Simulation summary

| formula | case | method | remark | result |
|---|---|---|---|---|
| O interstitial in an amorphous Ga-Zn mixed oxide (Ga:Zn = 2:1 by moles of metal) | mean over 3 sites with 2 Ga + 2 Zn around the defect's anion | HSE | a learned potential made the glass; not checked against measurements; a lower hop is often missed | lowest single-hop barrier (charge -2, the spare oxide ion moves on) 1.10 eV |
| diamond-cubic Ge | Au_Ge defect, ground-state configuration in each charge state | HSE | the spin is unsure | relaxation volume (charge 0) 4.8 Å³; slope of the formation energy with tensile biaxial strain in the (001) plane (charge 0) -28 meV/%; slope of the formation energy with tensile strain under uniaxial stress along [110] (charge 0) -14 meV/% |